Simulation summary

Q: What does SevenNet-l3i5 (machine-learned potential) give for tetragonal RuAl5 intermetallic (space group I4/mcm, #140)?
A: The lowest Γ-point phonon frequency excluding acoustic modes (imaginary reported as negative) is 89.89 1/cm.